First-principles data

Compound & Space group & Case & Theory & Computed band gap [eV] \\
\hline
SnCdSe2 & P4/mmm & on the lattice of SnGeSe2 & PBEsol & 0.0 \\
monoclinic NbW3S7Se & Pm & +1% biaxial strain in the (001) plane & PBE+D3(BJ) & 0.0 \\